{"compound": "amorphous InGaZnO_x (In/Ga/Zn molar ratio 4/2/3)", "system": "O atom (neighbours Ga at 1.88 Å (which has 4 O), Zn at 1.97 Å (4 O), Zn at 2.08 Å (4 O), In at 2.18 Å (6 O)), defect-free, quenched sample 5, 1 eV broadening, energy scale calibrated to ZnO's measured peak", "method": "r2SCAN with a full core hole", "remark": "not checked against measurements; a learned potential made the glass", "σ_peak (O K-edge absorption, 1st of 3 peaks) [Mb]": 1.08, "O K-edge XANES peak height (absolute cross section, 2nd of 3 peaks) [Mb]": 0.98, "O K-edge NEXAFS cross section at the 3rd of 3 maxima [Mb]": 0.44}
{"compound": "amorphous ternary oxide containing indium and zinc in a mole ratio of 1 to 3", "system": "O atom (of a hydroxyl; neighbours Zn at 2.04 Å (which has 4 O), Zn at 2.07 Å (4 O), In at 2.31 Å (6 O); H at 1.005 Å; 1.01 Å from the defect) at interstitial H (charge +1; as a hydroxyl; nearest metals Zn at 2.2 Å, Zn at 2.5 Å, In at 2.7 Å, In at 2.8 Å and Zn at 2.8 Å), 1 eV broadening, energy scale calibrated to ZnO's measured peak", "method": "r2SCAN with a full core hole", "remark": "not checked against measurements; a learned potential made the glass", "X-ray absorption cross section at the single peak of the oxygen K edge [Mb]": 1.21}
{"compound": "amorphous In-Ga-Zn oxide (In:Ga:Zn = 4:1:1)", "system": "O atom (neighbours Ga at 1.86 Å (which has 4 O), Zn at 1.96 Å (4 O), In at 2.07 Å (5 O)), defect-free, quenched sample 7, 1 eV broadening, energy scale calibrated to ZnO's measured peak", "method": "r2SCAN with a full core hole", "remark": "not checked against measurements; a learned potential made the glass", "σ_peak (O K-edge absorption, 1st of 3 peaks) [Mb]": 0.85, "O K-edge XANES peak height (absolute cross section, 2nd of 3 peaks) [Mb]": 0.88, "O K-edge NEXAFS cross section at the 3rd of 3 maxima [Mb]": 0.47}
{"compound": "low-density a-InGaZnO4 (ρ = 5.53 g/cm³)", "system": "O atom (neighbours Zn at 1.89 Å (which has 4 O), Zn at 1.94 Å (4 O), In at 2.19 Å (6 O), In at 2.21 Å (5 O)), defect-free, quenched sample 5, 1 eV broadening, energy scale calibrated to ZnO's measured peak", "method": "r2SCAN with a full core hole", "remark": "not checked against measurements; a learned potential made the glass", "σ_peak (O K-edge absorption, 1st of 3 peaks) [Mb]": 0.81, "O K-edge XANES peak height (absolute cross section, 2nd of 3 peaks) [Mb]": 0.90, "O K-edge NEXAFS cross section at the 3rd of 3 maxima [Mb]": 0.67}
{"compound": "amorphous Ga-Zn oxide (Ga:Zn = 1:1)", "system": "O atom (neighbours Ga at 1.91 Å (which has 4 O), Ga at 1.92 Å (4 O), Zn at 1.98 Å (4 O), Zn at 2.25 Å (4 O)), defect-free, quenched sample 2, 1 eV broadening, energy scale calibrated to ZnO's measured peak", "method": "LAK with a full core hole on r2SCAN geometries", "remark": "not checked against measurements; a learned potential made the glass", "σ_peak (O K-edge absorption, 1st of 2 peaks) [Mb]": 1.34, "O K-edge XANES peak height (absolute cross section, 2nd of 2 peaks) [Mb]": 0.38}
{"compound": "amorphous In-Ga oxide (In:Ga = 2:1)", "system": "O atom (neighbours Ga at 2.02 Å (which has 5 O), Ga at 2.02 Å (5 O), In at 2.11 Å (5 O), In at 2.36 Å (6 O); 3.03 Å from the defect) at an O vacancy (charge 0; the missing O was bonded to 2 In and 2 Ga; nearest metals In at 1.8 Å, Ga at 1.8 Å, In at 2.1 Å, Ga at 2.3 Å and Ga at 3.7 Å), 1 eV broadening, energy scale calibrated to ZnO's measured peak", "method": "r2SCAN with a full core hole", "remark": "not checked against measurements; a learned potential made the glass", "σ_peak (O K-edge absorption, 1st of 3 peaks) [Mb]": 0.93, "O K-edge XANES peak height (absolute cross section, 2nd of 3 peaks) [Mb]": 0.82, "O K-edge NEXAFS cross section at the 3rd of 3 maxima [Mb]": 0.75}
{"compound": "amorphous ternary oxide containing indium and zinc in a mole ratio of 2 to 1", "system": "O atom (neighbours Zn at 1.92 Å (which has 3 O), In at 2.06 Å (6 O), In at 2.09 Å (4 O); 2.63 Å from the defect) at an O vacancy (charge +2; the missing O was bonded to 3 In; nearest metals In at 2.4 Å, In at 2.5 Å, Zn at 2.8 Å, In at 3.2 Å and In at 3.4 Å), 1 eV broadening, energy scale calibrated to ZnO's measured peak", "method": "r2SCAN with half a core hole", "remark": "not checked against measurements; a learned potential made the glass", "σ_peak (O K-edge absorption, 1st of 2 peaks) [Mb]": 1.19, "O K-edge XANES peak height (absolute cross section, 2nd of 2 peaks) [Mb]": 0.70}
{"compound": "amorphous In-Ga-Zn oxide (In:Ga:Zn = 5:1:6)", "system": "O atom (of a hydroxyl; neighbours In at 2.24 Å (which has 6 O), In at 2.25 Å (5 O), Zn at 2.27 Å (5 O); H at 0.970 Å; 0.97 Å from the defect) at interstitial H (charge +1; as a hydroxyl; nearest metals In at 2.6 Å, In at 2.6 Å, Zn at 2.7 Å, Zn at 2.7 Å and In at 3.0 Å), 1 eV broadening, energy scale calibrated to ZnO's measured peak", "method": "r2SCAN with half a core hole", "remark": "not checked against measurements; a learned potential made the glass", "σ_peak (O K-edge absorption, 1st of 3 peaks) [Mb]": 0.93, "O K-edge XANES peak height (absolute cross section, 2nd of 3 peaks) [Mb]": 1.44, "O K-edge NEXAFS cross section at the 3rd of 3 maxima [Mb]": 0.71}
{"compound": "amorphous ternary oxide containing gallium and zinc in a mole ratio of 2 to 1", "system": "O atom (neighbours Ga at 1.81 Å (which has 4 O), Ga at 1.84 Å (4 O), Zn at 2.04 Å (4 O)), defect-free, quenched sample 1, 1 eV broadening, energy scale calibrated to ZnO's measured peak", "method": "r2SCAN with half a core hole", "remark": "not checked against measurements; a learned potential made the glass", "σ_peak (O K-edge absorption, 1st of 2 peaks) [Mb]": 1.45, "O K-edge XANES peak height (absolute cross section, 2nd of 2 peaks) [Mb]": 0.48}
{"compound": "amorphous In-Ga oxide (In:Ga = 1:5)", "system": "O atom (neighbours Ga at 1.87 Å (which has 4 O), Ga at 1.89 Å (4 O), In at 2.11 Å (5 O); 2.23 Å from the defect) at an O vacancy (charge 0; the missing O was bonded to 3 Ga; nearest metals Ga at 1.5 Å, Ga at 1.6 Å, Ga at 2.3 Å, In at 3.1 Å and Ga at 3.4 Å), 1 eV broadening, energy scale calibrated to ZnO's measured peak", "method": "LAK with a full core hole on r2SCAN geometries", "remark": "not checked against measurements; a learned potential made the glass", "σ_peak (O K-edge absorption, 1st of 4 peaks) [Mb]": 0.95, "O K-edge XANES peak height (absolute cross section, 2nd of 4 peaks) [Mb]": 1.01, "O K-edge NEXAFS cross section at the 3rd of 4 maxima [Mb]": 0.52, "O K-edge NEXAFS peak height (absolute cross section, 4th of 4 peaks) [Mb]": 0.43}
{"compound": "amorphous In-Zn oxide (In:Zn = 1:5)", "system": "O atom (of a hydroxyl; neighbours Zn at 1.98 Å (which has 4 O), Zn at 2.00 Å (4 O), Zn at 2.13 Å (4 O); H at 0.968 Å; 0.97 Å from the defect) at interstitial H (charge +1; as a hydroxyl; nearest metals Zn at 2.5 Å, Zn at 2.5 Å, Zn at 2.6 Å, Zn at 2.7 Å and Zn at 2.8 Å), 1 eV broadening, energy scale calibrated to ZnO's measured peak", "method": "LAK with a full core hole on r2SCAN geometries", "remark": "not checked against measurements; a learned potential made the glass; includes a lasting rearrangement of the glass", "σ_peak (O K-edge absorption, 1st of 3 peaks) [Mb]": 1.28, "O K-edge XANES peak height (absolute cross section, 2nd of 3 peaks) [Mb]": 0.95, "O K-edge NEXAFS cross section at the 3rd of 3 maxima [Mb]": 0.51}
{"compound": "amorphous ternary oxide containing indium and zinc in a mole ratio of 1 to 1", "system": "O atom (neighbours Zn at 1.99 Å (which has 4 O), Zn at 2.05 Å (4 O), Zn at 2.06 Å (4 O), In at 2.26 Å (5 O)), defect-free, quenched sample 6, 1 eV broadening, energy scale calibrated to ZnO's measured peak", "method": "r2SCAN with half a core hole", "remark": "not checked against measurements; a learned potential made the glass", "σ_peak (O K-edge absorption, 1st of 3 peaks) [Mb]": 1.19, "O K-edge XANES peak height (absolute cross section, 2nd of 3 peaks) [Mb]": 0.99, "O K-edge NEXAFS cross section at the 3rd of 3 maxima [Mb]": 0.72}